First-principles data

| compound | symmetry | system | theory | result | experimental value |
|---|---|---|---|---|---|
| Sn2Ag6Ca | P4/mmm, No. 123 | - | SCAN+rVV10 | volume 21 Å³/atom | - |
| Lu3O | P63/mcm, No. 193 | - | DFT (PBEsol) | formation energy -1.4 eV/atom | - |
| TiCsI3 | P63/mmc, No. 194 | +2% biaxial strain in the (10-10) plane, other dimensions held | DFT-LDA | density of states within about 0.2 eV of the Fermi level 0.888 states/eV per atom; spin polarisation near the Fermi level 84.12 %; largest spin moment on one atom 1.207 μB | - |
| ZnSnCa2O4 | P2/m, No. 10 | at 16 GPa | HSE06 hybrid DFT | calculated smallest direct gap 1.930 eV; median energy of the optical transitions 7.118 eV | - |
| AlFeNaH6 | P312, No. 149 | -1.5% biaxial strain in the (0001) plane | PBEsol+DMFT | largest lasting moment of a d shell in the paramagnet 0.058 μB; largest instantaneous moment of a d shell 1.294 μB | - |
| WO3 (tungstic oxide) | P-421m, No. 113 | -0.8% uniaxial strain along [001] | r2SCAN meta-GGA | calculated smallest direct gap 1.628 eV | unstrained WO3 (P21/c): smallest direct gap 3.5 eV (direct optical gap, photoelectrochemical) |
| Zn4Sr2GeSi3 | P-4m2, No. 115 | - | rSCAN | calculated band gap 0.0 eV | - |
| ZnPt3V2 | P4/mmm, No. 123 | -0.8% biaxial strain in the (110) plane | r2SCAN meta-GGA | volume 14 Å³/atom | - |
| Sn3SeTe2 | C2/c | -0.8% biaxial strain in the (001) plane | r2SCAN meta-GGA | lattice constant a 7.570 Å; lattice constant b 13.23 Å; lattice constant c 7.723 Å; density 6.281 g/cm³; mean distance to the nearest neighbour 3.051 Å; shortest distance from Sn to its first shell of neighbours 3.005 Å | - |
| gahnite (zinc aluminate) | - | +1.5% shear strain between [001] and [110] | MGGAC | electron effective mass 0.38 m_e | - |
| Pd6NiSn | P4/mmm | on the lattice of Pd6NiGa | optPBE-vdW | density of states within about 0.2 eV of the Fermi level 1.306 states/eV per atom | - |
| Pt5Pd4Fe4 | I4/m, No. 87 | - | PET-OMat-S (machine-learned potential) | volume 15 Å³/atom | - |
| GaIn2Zn2Ge | P1, No. 1 | -1.6% biaxial strain in the (001) plane | r2SCAN meta-GGA | density of states within about 0.2 eV of the Fermi level 0.317 states/eV per atom; energy relative to the unstrained cell 3.937 meV/atom; mean in-plane stress, positive in tension -1.988 GPa | - |
| InSeBr (indium selenobromide) | P3m1, No. 156 | - | HSE06+D3 | calculated band gap 2.6 eV | - |
| V3Ta4 | P6/mmm, No. 191 | - | PET-MAD-S 1.6 (machine-learned potential) | bulk modulus 165 GPa | - |
| Co3CrV4 | P4/mmm, No. 123 | - | PET-OMat-S (machine-learned potential) | elastic constant C44 78.65 GPa; Poisson's ratio (Hill average) 0.341; longitudinal speed of sound in a polycrystal 6.287 km/s; transverse speed of sound in a polycrystal 3.087 km/s; elastic Debye temperature 448.6 K | - |
| CrCu2Se4 | Aem2, No. 39 | - | HSE06 hybrid DFT | largest spin moment on one atom 2.517 μB | - |
| Al3InP4 | Amm2, No. 38 | - | DFT (PBEsol) | longest distance from P to its first shell of neighbours 2.511 Å | - |
| La2SrS2F4 | I4/mmm, No. 139 | - | DFT (PBEsol) | bulk modulus 93 GPa | - |
| Cd4MgBeSe4Te2 | Pmm2 | at 3 GPa | HSE06 hybrid DFT | calculated band gap 1.8 eV | - |
| TaSi3CGe3 | P3m1, No. 156 | - | PET-OMAD-S (machine-learned potential) | volume 19 Å³/atom | - |
| Sc6RuTe2 | P-62m | - | r2SCAN meta-GGA | density of states within about 0.2 eV of the Fermi level 0.946 states/eV per atom | - |
| Na2Se (disodium selenide) | Pn-3m, No. 224 | - | r2SCAN meta-GGA | elastic constant C11 12.02 GPa; elastic constant C12 15.33 GPa; elastic constant C44 3.26 GPa | - |
| D019 MoCo3 | P63/mmc | - | TM | magnetic moment 0.3 μB/atom | - |
| Al5NAs2Sb2 | R3m | - | PET-OMat-S (machine-learned potential) | formation energy -0.2 eV/atom | - |
| C40 titanium disilicide | - | -2% biaxial strain in the (10-10) plane | DFT (PBEsol) | density of states within about 0.2 eV of the Fermi level 0.394 states/eV per atom; energy relative to the unstrained cell 15.21 meV/atom; mean in-plane stress, positive in tension -8.895 GPa | - |
| AgAu | R-3m, No. 166 | - | WC | density of states within about 0.2 eV of the Fermi level 0.272 states/eV per atom; mean Fermi velocity 13.44 10⁵ m/s | - |
| Be2CdS3 | Cc, No. 9 | - | DFT (PBEsol) | electron effective mass 0.43 m_e | - |
| Mg2ZnCdO4 | C2/m | - | HSE06 hybrid DFT | calculated smallest direct gap 3.900 eV; median energy of the optical transitions 10.77 eV | - |
| SnReS4 | C2/m | at 6 GPa | r²SCAN+rVV10 | density of states within about 0.2 eV of the Fermi level 0.531 states/eV per atom | - |
| IrTiGe | P-6m2, No. 187 | - | HSE06 hybrid DFT | bulk modulus 220 GPa | - |
| SnPb2ZnTe4 | P2/m, No. 10 | - | HSE06 hybrid DFT | density of states within about 0.2 eV of the Fermi level 0.061 states/eV per atom | - |